When Fe1 Ni1 (#59) is calculated with PBEsol, the calculated energy gap is 0.00 eV.